## ordered In0.8Ga0.2As0.8Sb0.2 (space group R3m)
HSE06 results
calculated smallest direct gap: 0.277 eV